Calculated properties

Within HSE06 + spin-orbit coupling, electrons in Ca2Sn3O8 (space group C2/m) is found to have a S (300 K, doping 1e+18 cm⁻³) of -367 μV/K, a S (300 K, doping 1e+19 cm⁻³) of -180 μV/K and a S (300 K, doping 1e+20 cm⁻³) of -53 μV/K.